Computed values

r2SCAN gives substitutional germanium on the phosphorus site in GaP (charge -1, atom: P with 4 Ga at 2.34 to 2.37 Å, 3.9 Å from the defect) a ground-state partial charge on phosphorus from Bader analysis of -0.80 e and a P Bader charge variation ΔQ with respect to the perfect lattice of 0.00 e.

r2SCAN predicts that migration of the phosphorus interstitial in cubic Al [Fm$\bar{3}$m] (at the highest saddle for diffusion in three dimensions, P next to 4 Al) has a P Bader charge of -2.32 e and a volume of the P atom's Bader basin of 23.7 Å^3.